Calculated properties

1. wurtzite GaN (P63mc), Be on Ga's site next to Mg on Ga's site, net spin 1 μB at charge +1 and 0 μB at charge 0: DD-r2SCAN + one-dimensional multiphonon theory with HSE06 coupling (remark: one charge is never the lowest (negative U); the spin is unsure; from an extrapolated curve; such values missed their lab check badly, and real capture can be far faster) direct multiphonon hole capture cross-section at 300 K, charge state 0 1.2e-15 cm²
2. H–Si(100)(2×1) with one Si–H bond per dimer atom, band of the rock of CH3 bonded to Si (mixed with the antisymmetric Si-C stretch of CH3 bonded to Si; the 3rd highest in wavenumber of 3 such; 2 modes per cell) at the reacting site after the step Si-H* + SiMe3Cl → Si-SiMe3* + HCl, cell area 1.2 nm²: r2SCAN+rVV10 (remark: the product may have lower forms) proportion of the band due to the named motion 73 %
3. amorphous In-Ga-Zn oxide (In:Ga:Zn = 1:2:1), O atom (neighbours Ga at 1.85 Å (which has 4 O), Ga at 1.95 Å (4 O), Ga at 1.97 Å (4 O); 2.09 Å from the defect) at an O vacancy (charge +2; the missing O was bonded to 2 Ga and 1 Zn; nearest metals Ga at 1.9 Å, Zn at 2.3 Å, Ga at 2.6 Å, Zn at 3.2 Å and Zn at 3.2 Å): r2SCAN meta-GGA (remark: not checked against measurements; a learned potential made the glass; without the cell's charged background, about 0.2 eV higher per unit of positive charge; with the core hole its sign may differ) O 1s XPS binding energy shift (initial-state approximation) referenced to the mean of all O sites in the defect-free film 0.96 eV, initial-state oxygen 1s core-electron binding energy minus that of the same atom without the defect 0.90 eV
4. thermal ALD of Ir on Ir(100) using CpIr(COD) and N₂H₄, doses: 10 Pa for 2 s then 100 Pa for 10 s, with 5 s purges, cod: 1,5-cyclooctadiene: a mean-field microkinetic model on RPBE//rev-vdW-DF2 (worse than guessing on published processes) (remark: this model missed its lab check; the model has no sink for the precursor's carbon, so any that stays limits growth; no growth of Ir; that may be false, as this functional puts deposition too far uphill) net growth per cycle (GPC) of Ir at 100 °C 0.00 atoms/nm², net growth per cycle (GPC) of Ir at 300 °C 0.017 atoms/nm², net growth per cycle (GPC) of Ir at 400 °C 0.059 atoms/nm²
5. zinc-blende SiGe, Mn_Si, an ordered alloy, charge 0, spin 3/2, about C3v symmetry, nucleus: Ge with 4 Si at 2.40 to 2.41 Å, 6.05 Å from the atom with the most spin, mean of 6 alike: r2SCAN on HSE06 geometries (remark: may be spin-contaminated; sensitive to the k-mesh; the isotropic part lacks core polarization) ⁷³Ge Fermi contact hyperfine interaction 0.83 MHz, ⁷³Ge anisotropic hf coupling A_aniso (A∥ = A_iso + 2A_aniso) 0.44 MHz
6. α-Ga₂O₃ (R-3c) containing 1.3×10²¹ cm⁻³ substitutional Ti on Ga sites (3.12% site fraction), periodic array of neutral dopants, at the undoped r2SCAN lattice, a competing form, site symmetry 3: r2SCAN meta-GGA (remark: not checked against measurements) relative energy with respect to the preferred configuration with site symmetry 1 0.17 eV, interatomic distance from Ti averaged over its first nearest neighbors (1NN) 2.034 Å, shortest bond length around Ti 1.978 Å, longest Ti nearest-neighbor bond length 2.090 Å, off-centre displacement of titanium 0.02 Å, total spin moment per impurity 0.93 μB
7. hafnium zirconate (Pc), Ta_Hf, spin magnetic moments of 2 and 1 μB in charge states -1 and -2, respectively: HISS (remark: one charge is never the lowest (negative U); the carrier changes its orbital on the way; the host also self-traps holes; from an extrapolated curve; such barriers missed their lab check, and real ones can be far lower) Marcus activation energy for hole capture by the defect in charge state -2 2.27 eV
8. indium gallium oxide (amorphous, 2 In per 1 Ga), Ga atom (bonded to 4 O; 2.92 Å from the defect) at an O vacancy holding one H (charge -1; as H on metal; the missing O was bonded to 2 In and 2 Ga; nearest metals In at 1.9 Å, Ga at 1.9 Å, Ga at 2.1 Å, In at 2.6 Å and Ga at 3.5 Å): HSE06 on r2SCAN geometries (remark: such values missed their lab check; a learned potential made the glass; metals trap two of the electrons, and in HSE06 such forms are almost never as stable as charge +1) ⁷¹Ga quadrupolar coupling constant C_Q 22.0 MHz
9. cubic diindium trioxide, (Ti_In–V_O) defect complex, 6-coordinate In site, mean In–O bond length 2.19 Å, spin-only moments 1 μB (charge +2) and 0 μB (charge +1), charge +1 in a higher-lying local minimum: DD-r2SCAN (remark: a lower state was found; one charge is never the lowest (negative U); the pair isn't bound at some charges; from an extrapolated curve; such values missed their lab check) lattice relaxation energy in charge state +1, starting from the relaxed structure of charge state +2 0.50 eV, S (q = +1, from the q = +2 geometry) 21
10. HfO₂:Eu (Pca2₁, 18.8% cation-site substitution, 4.69% of O sites vacant for charge balance), mechanically free, single Hf₂₆Eu₆O₆₁ SQS, monodomain, long axis as 1, polarization as 3, sign of P taken from the fluorite reference: DFT (PBEsol) (remark: not checked against measurements; the polar phase is strongly distorted; a more distorted form of the stress-free polar phase is lower) stress-form piezoelectric constant (e31) 0.25 C/m², stress-form piezoelectric constant (e32) -0.44 C/m², stress-form piezoelectric constant (e15) 0.26 C/m², stress-form piezoelectric constant (e24) 0.60 C/m²
11. amorphous 2:1:3 indium-gallium-zinc oxide, O atom (bonded to 4 In at 2.14 to 2.48 Å), melt-quench model no. 5, without defects: LAK on r2SCAN geometries (remark: such values missed their lab check; a learned potential made the glass) electric quadrupole coupling constant C_Q of the O-17 nucleus -3.17 MHz
12. TMS-functionalized amorphous SiO₂ with 2.1 O-TMS groups/nm² and 2.1 OH groups/nm², etch step (*O)3Si(OH) + HF(g) + NH3(g) → (*O)2SiF(OH) + *OH + NH3(g) (HF breaking the Si-O back bond, with NH3 as the proton's relay), reacting Si initially has O nearest neighbors at 1.60, 1.61, 1.62 and 1.65 Å and loses its bond to the one at 1.61 Å, 1.45 nm² cell: transition-state theory on HSE06-D3(BJ)//r2SCAN+rVV10 with a ωB97M-V cluster correction (remark: r2SCAN+rVV10 missed its lab check on barriers; a lower path may exist; a proton is already shared or passed in the adsorbed state; one patch of a glass that a learned potential made; one site of one small amorphous model; the products lie above the transition state) common logarithm of the rate coefficient in s⁻¹ for crossing the barrier from the adsorbed state at 25 °C -13.0, common logarithm of the rate coefficient in s⁻¹ for crossing the barrier from the adsorbed state at 250 °C -1.6, common logarithm of the rate coefficient in s⁻¹ for crossing the barrier from the adsorbed state at 600 °C 4.5
13. ruthenium monoaluminide (Pm-3m), (Cᵢ–V_Ru) defect complex: LAK + defect scattering theory (remark: not checked against measurements) specific residual resistivity (dilute limit) 9.85 μΩ cm per at.%
14. monoclinic ZrO2 (P21/c), La on Zr's site next to Ti on Zr's site, charge -2, spin 1/2, about C1 symmetry, nucleus: Ti with 7 O at 1.92 to 2.66 Å, part of the defect and with the most spin: r2SCAN on HSE06 geometries (remark: transition-metal guests' couplings missed their lab check; much of the isotropic part may be the PAW potential's error; the orbital term is left out, and may be large; in a test radical the isotropic part was over 25% off the all-electron value) isotropic hyperfine parameter a for ⁴⁷Ti 25.3 MHz
15. a free-standing (100) film of 6 cation layers cut from body-centred tetragonal (P42/mnm) ZnO, indexed on a 5.5 × 5.5 × 3.3 Å cell, 2×1 cell, with 4 H2O taken up on each face per 36 Å² cell: r2SCAN+rVV10 (remark: not checked against measurements) mean Bader charge of the cations in cation layer 1, counted inward from the surface and averaged over the two faces 1.28 e, mean Bader charge of the cations in cation layer 2, counted inward from the surface and averaged over the two faces 1.27 e, mean Bader charge of the cations in cation layer 3, counted inward from the surface and averaged over the two faces 1.27 e
16. ZnS (P63mc), wurtzite structure, in tension along [2-1-10], other stresses relaxed: r2SCAN meta-GGA volume strain ε_V in tension at ε = 15% 4.2 %, volume strain ε_V in tension at ε = 17.5% 4.3 %, volume strain ε_V in tension at ε = 20% 4.3 %, volume strain ε_V in tension at ε = 22.5% 4.2 %, volume strain ε_V in tension at ε = 25% 4.1 %, volume strain ε_V in tension at ε = 27.5% 3.6 %
17. gallium zinc oxide (amorphous, 5 Ga per 1 Zn), O atom (bonded to 3 Ga; 3.81 Å from the defect) at an O vacancy holding one H (charge -1; as H on metal; the missing O was bonded to 2 Ga and 2 Zn; nearest metals Zn at 1.6 Å, Ga at 1.8 Å, Ga at 2.1 Å, Zn at 2.2 Å and Ga at 3.2 Å): r2SCAN meta-GGA (remark: not checked against measurements; a learned potential made the glass; metals trap two of the electrons; without the cell's charged background, about 0.2 eV higher per unit of positive charge; with the core hole its sign may differ) O 1s XPS binding energy shift (initial-state approximation) referenced to the mean of all O sites in the defect-free film 0.57 eV, initial-state oxygen 1s core-electron binding energy minus that of the same atom without the defect -0.24 eV
18. bixbyite yttrium sesquioxide, Si_Y, Y site with O coordination number 6 and average bond distance 2.28 Å, supercell moment 0 μB for charge +1, 1 μB for charge 0: HSE06 hybrid DFT (remark: one charge is never the lowest (negative U); such energies were too low in their lab check) vertical photoionization energy for electron emission from charge state 0 1.87 eV
19. an O vacancy with added 2 H near the interface of nitrided SiO2 on the polar faces of 4H-SiC, 0.6 Å into the amorphous SiO2 from interface 2, the C face, (000-1), of 4H-SiC against nitrided SiO2: HSE06 hybrid DFT (remark: one site in one model; its depth differs with its charge) net spin moment of the cell at charge 0 0.00 μB
20. amorphous In-Ga-Zn oxide (In:Ga:Zn = 3:2:1), Ga atom (bonded to 4 O; to 5 O without the defect; 3.04 Å from the defect) at interstitial H (charge +1; as a hydroxyl; nearest metals Ga at 2.3 Å, Zn at 2.5 Å, Ga at 2.7 Å, In at 2.7 Å and Ga at 3.0 Å): LAK on r2SCAN geometries (remark: such values missed their lab check; a learned potential made the glass; the sign means little, as η is near 1) ⁷¹Ga quadrupolar coupling constant C_Q -16.3 MHz
21. Si₃N₄ (amorphous, surface NH₂: 4.3 nm⁻², surface NH: 4.3 nm⁻²), etch step (*N)3Si(NH2) + HF(g) + NH3(g) → (*N)2SiF(NH2) + *NH + NH3(g) (HF breaking the Si-N back bond, with NH3 as the proton's relay), reacting Si initially has N nearest neighbors at 1.72, 1.75, 1.77 and 1.77 Å and loses its bond to the one at 1.77 Å, 1.16 nm² cell: transition-state theory on HSE06-D3(BJ)//r2SCAN+rVV10 (remark: r2SCAN+rVV10 missed its lab check on barriers; a higher saddle may lie on the way; its edge-sharing tetrahedra may be unusually reactive; one patch of a glass that a learned potential made; one site of one small amorphous model; the barrier may be largely the molecule's release from another site; the surface is metastable, as it has a lower form) common logarithm of the rate coefficient in s⁻¹ for crossing the barrier from the adsorbed state at 25 °C -25.0, common logarithm of the rate coefficient in s⁻¹ for crossing the barrier from the adsorbed state at 250 °C -8.7, common logarithm of the rate coefficient in s⁻¹ for crossing the barrier from the adsorbed state at 600 °C -0.1
22. an O vacancy with added H near the interface of amorphous La2O3 on amorphous SiO2, 6.0 Å into the amorphous SiO2 from interface 1: HISS (remark: one site in one model; includes a wider rearrangement of the stack; the same calculation in HSE06 missed its lab check) +1/0 trap level above the valence band edge of amorphous La₂O₃ 3.08 eV, 0/-1 trap level above the valence band edge of amorphous La₂O₃ 4.05 eV
23. the aqueous cleavage of the Sn-O bond of Sn(OH)3-OSn(OH)3 (a cluster model of SnO2) by HF, 6 further explicit waters, etchant at 1 mol/L, a path on which the metal first binds the new group: PBE0-D3(BJ)/SMD//B3LYP-D4 (remark: this method missed its lab check; in ωB97M-V/SMD it lies below a neighboring minimum, so is no barrier from that side; includes the metal's uptake of water; the metal may hold too few waters; forms with a further bridge, which can be much lower, were left out) ΔG‡ of TS2 (2 H transfers) measured from the separated reactants at 25 °C -76.0 kJ mol⁻¹
24. clean Al(111) surface, Cl atom (bonded to Al of the surface) of the adsorbed product of the step WCl5 → WCl4* + Cl*, 0.91 nm⁻² coverage: r2SCAN ΔSCF on r2SCAN+rVV10 geometries (remark: not checked against measurements; the product may have lower forms) Cl 2p3/2 BE shift (after adding the work function of the surface without adsorbates, reference: Cl attached to H in HCl vapor) -5.33 eV, Cl 2p3/2 BE shift, initial-state part (adsorbate-free surface WF added, reference: Cl bonded to H in gas-phase HCl) -1.57 eV, Cl 2p3/2 BE shift due to final-state effects, referenced to Cl bound to H in HCl vapor (WF of the adsorbate-free surface added to the BE) -3.76 eV
25. reaction AlH(acac)* → Al(acac)* + H* on Al/Cu-terminated η2-CuAl(001) (axes b < c < a), acac: acetylacetonate: optB88-vdW//rev-vdW-DF2 (remark: this method puts whole depositions too far uphill) energy change of the surface reaction, each species adsorbed on its own 0.55 eV
26. SrTiO₃ glass, reaction Ti-O + H2 → Ti-H + H-O of one molecule with one Ti-O bond, one typical site, d(Ti–O) = 1.74 Å, ∠Ti–O–X = 111°, 127° and 142° to this bond, attacked Ti coordination 5 O, leaving O coordination 1 Ti + 3 Sr: r2SCAN on r2SCAN+rVV10 geometries (remark: barely checked against measurements; a learned potential made the glass; other bonds change too; probably about 0.2 eV too low, to judge by coupled cluster on molecules; the search is unsure in glasses with a metal; reducing the cations instead may be far more favourable; includes the molecule's move from another atom, where it may react more easily; the attacked bond doesn't fully break) activation energy relative to the molecule's lowest-energy state next to the bond 1.08 eV
27. superlattice built from repeated rutile TiO₂/SnO₂ (100) bilayers, 7:1 cation-plane layering, stress-free cell, P2 symmetry, ideal rutile cell axes, single domain at 0 K under fixed strain: DFT (PBEsol) (remark: the same calculation in r2SCAN+rVV10 missed its lab check; the rutile cell can't hold a distortion that may lower it; functionals disagree on whether it's polar; the cell is polar, so this may be a frozen ferroelectric's response; undoped rutile TiO2 comes out much too soft) directionally averaged static relative permittivity ε_r 202, out-of-plane static relative permittivity 74.3, zero-frequency relative permittivity along a 74.3, static κ along the b axis 145, c-axis static κ 387
28. reaction AlH3(N(CH3)3)* → AlH3* + N(CH3)3* on Al-terminated Al3Ti(110) precovered with 6.4 I per nm², surface cell area 1.4 nm²: RPBE//rev-vdW-DF2 (remark: the layer has a lower arrangement that the search missed; any barrier to entering the layer is left out; only an estimate, as no saddle converged) E_TS relative to the gas-phase reactant 0.70 eV
29. Ru interface diffusion at the Rh(111) ∥ α-Al₂O₃(0001) CSL interface (Al-terminated), 3:1 heterointerface supercell, azimuthal angle 30°, misfit strain of -2.2% and -2.2% accommodated in Al₂O₃: DFT (PBEsol) (remark: the same calculation in r2SCAN missed its lab check; an idealized interface; the cell's two interfaces act on each other across the thin layer) energy penalty for substitutional occupancy by Ru relative to its most stable state there 0.00 eV
30. monoclinic gallium sesquioxide, (C_O–Zn_Ga) defect complex, charge +3, on the O site with 3 Ga at 1.84 to 1.94 Å and the Ga site with 4 O at 1.84 to 1.87 Å, atom: C with 3 O at 1.28 to 1.31 Å, part of the defect: r2SCAN meta-GGA ground-state partial charge on carbon from Bader analysis 2.31 e
31. indium zinc oxide (amorphous, 5 In per 1 Zn), O atom (bonded to 3 In and 1 Zn at 2.09 to 2.21 Å), melt-quench model no. 6, without defects: LAK on r2SCAN geometries (remark: such values missed their lab check; a learned potential made the glass) electric quadrupole coupling constant C_Q of the O-17 nucleus -1.67 MHz
32. interstitial Cl in a-InGaZnO₄ cooled at a rate of 270 K ps⁻¹, where at charge -1 it settles as chloride, Cl forming 2.53 Å and 2.71 Å bonds to In, Fermi level at the bottom of the conduction band, ½Cl₂ as the reference state: HSE06 hybrid DFT (remark: a learned potential made the glass; not checked against measurements; one site in one model) defect formation energy E^f[X^q] for q = -1 -1.76 eV